Simulation summary

We ran r²SCAN+rVV10 on Ac(110) [Fm-3m]/YScO3(001) [Pnma] and found that its shortest interfacial contact distance is 2.45 Å and its dipole-induced potential shift at the interface is 0.18 eV.